Calculated properties

[PBE] pyrite-type NiAs2 (Pa-3) (remark: doubtful: it includes the strain energy of another functional's geometry): total energy with respect to the C2/c structure = -88.64 meV/atom
[PBE+D2] niobium pentoxide (Nb2O5) (P21/m) (remark: doubtful: it includes the strain energy of another functional's geometry): total energy with respect to the C2/c structure = 63.97 meV/atom
[SCAN] antimony tetroxide (SbO2) (Pna21) (remark: doubtful: it includes the strain energy of another functional's geometry): total energy with respect to the C2/c structure = 1.66 meV/atom
[r2SCAN] α-quartz silica (remark: doubtful: it includes the strain energy of another functional's geometry): total energy with respect to the C2/c structure = -1.82 meV/atom